Crystal  Symmetry  Method  Remark  Top optical phonon [cm⁻¹]
YAuP  P-6m2, no. 187  SevenNet-0 (machine-learned potential)  without LO-TO splitting  283
ordered ZnSn0.5Si0.5N2  Pm, no. 6  PET-OMAD-S (machine-learned potential)  without LO-TO splitting  902